gaseous IrI⁻, quartet, anion of: iridium monoiodide | r2SCAN-D4//ωB97X-D3(BJ) (remark: a ground state's spin is unsure) | electronic energy of the doublet relative to the quartet: 0.19 eV
gaseous Nb(NMe2)2, name: bis(dimethylamido)niobium | ωB97M-V//ωB97X-D3(BJ) (remark: the doublet is spin-contaminated, so the true gap may differ much) | electronic energy of the doublet relative to the quartet: 0.22 eV
gaseous Ru(OAc), name: (acetato)ruthenium | B2GP-PLYP-D3(BJ)//ωB97X-D3(BJ) | electronic energy of the doublet relative to the quartet: 0.49 eV
gaseous RhS2, name: rhodium disulfide | ωB97M-V//ωB97X-D3(BJ) (remark: the doublet is spin-contaminated, so the true gap may differ much; a ground state's spin is unsure; a species has a lower, rearranged form) | electronic energy of the doublet relative to the quartet: 0.00 eV
gaseous NiCl(OH)⁺, quartet, cation of: chloro(hydroxo)nickel | r2SCAN-D4//ωB97X-D3(BJ) (remark: the doublet is spin-contaminated, so the true gap may differ much) | electronic energy of the doublet relative to the quartet: 0.45 eV
gaseous RhF2Cl⁺, quartet, cation of: chlorodifluororhodium | r2SCAN-D4//ωB97X-D3(BJ) (remark: the doublet is spin-contaminated, so the true gap may differ much) | electronic energy of the doublet relative to the quartet: 0.49 eV
gaseous CoI(CO)⁺, quartet, cation of: carbonyliodocobalt | ωB97M-V//ωB97X-D3(BJ) (remark: the doublet is spin-contaminated, so the true gap may differ much; a ground state's spin is unsure) | electronic energy of the doublet relative to the quartet: 0.30 eV
gaseous Mo(OH)2⁺, quartet, cation of: dihydroxomolybdenum | B2GP-PLYP-D3(BJ)//ωB97X-D3(BJ) (remark: the doublet is spin-contaminated, so the true gap may differ much) | electronic energy of the doublet relative to the quartet: 0.53 eV
gaseous MoCl3I⁻, quartet, anion of: trichloroiodomolybdenum | ωB97M-V//ωB97X-D3(BJ) (remark: the doublet is spin-contaminated, so the true gap may differ much) | electronic energy of the doublet relative to the quartet: 0.44 eV
gaseous RhI2, name: rhodium diiodide | PBE0-D3(BJ)//ωB97X-D3(BJ) (remark: a ground state's spin is unsure) | electronic energy of the doublet relative to the quartet: 0.15 eV
gaseous MoMeF3⁻, quartet, anion of: trifluoro(methyl)molybdenum | ωB97M-V//ωB97X-D3(BJ) | electronic energy of the doublet relative to the quartet: 0.21 eV
gaseous Ru(PhEt)⁻, quartet, anion of: (ethylbenzene)ruthenium | ωB97M-V//ωB97X-D3(BJ) (remark: the doublet is spin-contaminated, so the true gap may differ much) | electronic energy of the doublet relative to the quartet: 0.25 eV
gaseous VO(OiPr)⁻, quartet, anion of: isopropoxooxovanadium | r2SCAN-D4//ωB97X-D3(BJ) (remark: the doublet is spin-contaminated, so the true gap may differ much) | electronic energy of the doublet relative to the quartet: 0.39 eV
gaseous MoFCl⁺, quartet, cation of: chlorofluoromolybdenum | PBE0-D3(BJ)//ωB97X-D3(BJ) (remark: the doublet is spin-contaminated, so the true gap may differ much) | electronic energy of the doublet relative to the quartet: 0.54 eV